Calculated properties

We ran DFT (r2SCAN) on interstitial Co in antiferroelectric lead zirconate and found that its nearest-neighbor Co-O distance (charge state -3) is 1.94 Å.

We ran DD-RSH-CAM on substitutional Co on the Al site in rhombohedral lanthanum aluminate (R-3c, rhombohedral) (remark: this charge state isn't settled) and found that its nearest-neighbor Co-O distance (charge state -1) is 2.03 Å and its Co displacement from the ideal lattice site, charge state -1 is 0.00 Å.